compound	space group	system	experiment	theory	result
Sb2Te3	Pnma	temperature: 600, bands: hse06, carriers: electrons, doping: 19	-	AMSET without the carriers' screening of phonons (r²SCAN's bands fitted to HSE06's, with spin-orbit coupling)	polar optical phonon scattering rate of electrons in the pure crystal at 600 K 103.4 per ps; n-type Seebeck coefficient S (10¹⁹ cm⁻³, 600 K, AMSET) -385 uV/K
CsCuGeSe$_{3}$	Fddd, orthorhombic	(010) face	-	r2SCAN meta-GGA	surface energy per unit area 0.10 J m-2
Na2AgSb2	C2/m	(001) surface	-	r²SCAN+rVV10	surface energy per unit area 0.48 J m-2
Mg$_{2}$NbO$_{2}$F$_{3}$	Pm, monoclinic	-	-	r2SCAN meta-GGA	net magnetization 0.00 μB per atom
BaGa(BO$_{3}$)F$_{2}$	P6$_{3}$/m, hexagonal	-	-	HSE06 hybrid DFT	calculated VBM–CBM gap 7.27 eV
NaTl$_{2}$Cl$_{3}$	Cmmm, orthorhombic	-	-	Meep, on r²SCAN with the gap of HSE06	wire-grid polarizer extinction ratio at 193 nm 25.3 dB; wire-grid polarizer transmittance at 193 nm 28 %
Be$_{3}$As$_{2}$	P$\bar{1}$, triclinic	-	-	r2SCAN meta-GGA	calculated density 3.95 g/cc; E$_{hull}$ (compound itself excluded from the hull) 35 meV per atom; crystal binding energy relative to isolated atoms 3.58 eV per atom
Hf$_{4}$TiSn$_{3}$O$_{16}$	Immm, orthorhombic	-	-	HSE06 hybrid DFT	calculated VBM–CBM gap 3.80 eV
BaCaCd$_{2}$Sn$_{2}$P$_{4}$	R3m, rhombohedral	-	-	r²SCANh	formation enthalpy -0.65 eV per atom
NbSbO$_{5}$	P$\bar{1}$, triclinic	temperature: 300, grain: 50	-	HSE06 hybrid DFT	lattice thermal conductivity along the most conductive direction at 300 K from the Boltzmann transport equation with HSE06 18.36 W m⁻¹ K⁻¹; Tr(κ$_{L}$)/3 of the isotope-pure crystal at 300 K from the phonon Boltzmann equation with HSE06 14.46 W m⁻¹ K⁻¹; Γ$_{4ph}$/Γ$_{total}$ of heat-carrying modes (300 K, BTE, HSE06) 3.0 %; cutoff MFP giving half of the total lattice thermal conductivity at 300 K by the BTE with the HSE06 hybrid functional 66.9 nm; HSE06 lattice thermal conductivity in the a direction at 300 K from the phonon BTE 14.50 W m⁻¹ K⁻¹; HSE06-BTE κ$_{l}$ ∥ b at 300 K 16.97 W m⁻¹ K⁻¹
LaBe2B2O6F	Pmn21	-	-	DD-r²SCANH with spin-orbit coupling	calculated VBM–CBM gap 8.80 eV
LaGeSbO$_{6}$	P312, trigonal	temperature: 300, grain: 20	-	r2SCAN meta-GGA	c-axis lattice thermal conductivity at 300 K from the Boltzmann transport equation with r2SCAN 7.52 W m⁻¹ K⁻¹
KNaAl$_{2}$Sb$_{8}$	P2$_{1}$/m, monoclinic	-	-	r²SCAN+rVV10	volume 31.6 A^3/atom
Na$_{2}$N	Imm2, orthorhombic	-	-	rev-vdW-DF2	net magnetization 0.00 μB per atom
Mg$_{2}$W$_{3}$O$_{8}$	P6$_{3}$mc, hexagonal	temperature: 300, mass of: Mg, mass: 65.4	-	Boltzmann equation in r²SCAN+U, with Mg's mass set to 65.4	orientation-averaged phonon thermal conductivity at 300 K from the Boltzmann transport equation using r²SCAN+U and a modified mass for one element 17.58 W m⁻¹ K⁻¹; lattice thermal conductivity along the most conductive direction at 300 K from the Boltzmann transport equation (r2SCAN+U, atomic mass of one element changed) 21.26 W m⁻¹ K⁻¹; r2SCAN+U BTE phonon thermal conductivity κ$_{ph}$ in the direction of poorest heat conduction at 300 K, with one element's atomic mass changed 10.23 W m⁻¹ K⁻¹; lattice thermal conductivity anisotropy ratio κ$_{max}$/κ$_{min}$ at 300 K (BTE, r2SCAN+U, one element's mass changed) 2.08; average isotopically pure lattice thermal conductivity at 300 K (BTE, r2SCAN+U, atomic mass of one element modified) 18.00 W m⁻¹ K⁻¹; mean fractional linewidth ⟨Γ/ω⟩ at T = 300 K from the phonon BTE (r2SCAN+U, one element assigned a different mass) 0.83 %
BaAcScZrO$_{6}$	P1, triclinic	-	-	r2SCAN meta-GGA	formation enthalpy -3.69 eV per atom
MgGa2SnP4	I-4	-	-	HSE06 hybrid DFT	calculated VBM–CBM gap 1.78 eV
WSb$_{6}$O$_{12}$	R$\bar{3}$, rhombohedral	-	-	r2SCAN meta-GGA	formation enthalpy -1.57 eV per atom
Rb$_{3}$ReO$_{5}$	P2$_{1}$2$_{1}$2$_{1}$, orthorhombic	(011) face	-	r2SCAN meta-GGA	surface energy per unit area 0.24 J m-2
AcTiO$_{3}$	Pm$\bar{3}$m, cubic	-	-	r²SCAN, from the optical spectrum	intraband plasma frequency 3.37 eV
CaHfO$_{3}$	R$\bar{3}$, rhombohedral	-	CaHfO3 (Pnma): formation enthalpy -433 kcal/mol (298 K)	r2SCAN meta-GGA	formation enthalpy -3.62 eV per atom
GaAlSb$_{2}$	I$\bar{4}$2d, tetragonal	-	-	HSE06 hybrid DFT	calculated direct gap E$_{g}$^dir 1.57 eV
Ba3Bi2O	Cmcm	(131) surface	-	r²SCAN+rVV10	surface energy per unit area 0.54 J m-2
KSrIrWO$_{6}$	F$\bar{4}$3m, cubic	-	-	DFT (PBEsol)	calculated density 8.23 g/cc; E$_{hull}$ (compound itself excluded from the hull) 74 meV per atom